r2SCAN meta-GGA run on In(SH)S (space group Pmn21) finished: signed distance to the hull of all other phases (positive above) = 18 meV atom⁻¹